First-principles data

r2SCAN predicts that the (1 1 0) Mn₅FeIr₃ surface in Cmcm, No. 63 has a vacuum work function of 4.05 eV.

r2SCAN predicts that the (213̄1) Y₆ZrO₁₂ surface in R3̄, No. 148 (remark: may be polar) has a surface energy of 0.88 J m-2.